Calculated properties

Q: What does PET-MAD-S 1.6 (machine-learned potential) give for Ga2AlNSb2 [I-4m2, #119] ((110) plane strained biaxially by +1%)?
A: The energy relative to the unstrained cell is 1.226 meV/atom and the mean in-plane stress, positive in tension is 0.903 GPa.